Calculations on ZnO (space group P63mc) (wurtzite structure, in tension along [2-1-13], other stresses relaxed) with r²SCAN yield a lateral strain in the [01-10] direction at 20.6% elongation of -1.6 %.
Calculations on cubic Ru (space group #225) (in compression along [110], other stresses relaxed) with r²SCAN (remark: past the first instability in r2SCAN) yield a lateral strain ε_lat normal to the plane containing the load axis and [001] at 16% longitudinal compressive strain of 1.9 %.
With r²SCAN, we obtain for cubic InAs (space group #216) (under a constant hydrostatic pressure of 8 GPa, in tension along [111], other stresses relaxed, stress and strain counted from the hydrostatic state) a lateral strain in the [1-10] direction at 30% elongation of -8.3 %.
Calculations on cubic SiC (space group #216) (under a constant hydrostatic pressure of 8 GPa, in tension along [100], other stresses relaxed, stress and strain counted from the hydrostatic state) with r²SCAN yield a transverse strain ε_⊥ orthogonal to [010] and the load under an applied tensile strain of 15% of -2.6 %, a transverse strain ε_⊥ orthogonal to [010] and the load under an applied tensile strain of 17.5% of -2.7 %, a transverse strain ε_⊥ orthogonal to [010] and the load under an applied tensile strain of 20% of -2.8 %, a transverse strain ε_⊥ orthogonal to [010] and the load under an applied tensile strain of 22.5% of -2.9 %, a transverse strain ε_⊥ orthogonal to [010] and the load under an applied tensile strain of 25% of -2.9 % and a transverse strain ε_⊥ orthogonal to [010] and the load under an applied tensile strain of 27.5% of -2.8 %.
With r²SCAN, we obtain for tetragonal MgF2 (space group #136) (rutile-type structure, in tension along [100], other stresses relaxed) a lateral strain in the [010] direction at 30% elongation of -12.3 % and a lateral strain in the [010] direction at 32.5% elongation of -12.7 %.
Calculations on hexagonal MoSi2 (space group #180) (C40 structure, in tension along [0001], other stresses relaxed) with r²SCAN (remark: treated as a metal, though r2SCAN gives it a small gap) yield a transverse strain ε_⊥ orthogonal to [2-1-10] and the load under an applied tensile strain of 1% of -0.2 %, a transverse strain ε_⊥ orthogonal to [2-1-10] and the load under an applied tensile strain of 2.5% of -0.6 %, a transverse strain ε_⊥ orthogonal to [2-1-10] and the load under an applied tensile strain of 5% of -1.1 %, a transverse strain ε_⊥ orthogonal to [2-1-10] and the load under an applied tensile strain of 7.5% of -1.6 %, a transverse strain ε_⊥ orthogonal to [2-1-10] and the load under an applied tensile strain of 10% of -2.0 % and a transverse strain ε_⊥ orthogonal to [2-1-10] and the load under an applied tensile strain of 12.5% of -2.4 %.
Calculations on cubic Mo3Si (space group #223) (Cr3Si-type structure, in tension along [110], other stresses relaxed) with r²SCAN yield a transverse strain ε_⊥ orthogonal to [001] and the load under an applied tensile strain of 15% of -4.9 % and a transverse strain ε_⊥ orthogonal to [001] and the load under an applied tensile strain of 17.5% of -5.6 %.
With r²SCAN, we obtain for cubic AlP (space group #216) (in tension along [111], other stresses relaxed) a transverse strain ε_⊥ orthogonal to [1-10] and the load under an applied tensile strain of 1% of -0.2 %, a transverse strain ε_⊥ orthogonal to [1-10] and the load under an applied tensile strain of 2.5% of -0.5 %, a transverse strain ε_⊥ orthogonal to [1-10] and the load under an applied tensile strain of 5% of -0.9 %, a transverse strain ε_⊥ orthogonal to [1-10] and the load under an applied tensile strain of 7.5% of -1.3 %, a transverse strain ε_⊥ orthogonal to [1-10] and the load under an applied tensile strain of 10% of -1.5 % and a transverse strain ε_⊥ orthogonal to [1-10] and the load under an applied tensile strain of 12.5% of -1.7 %.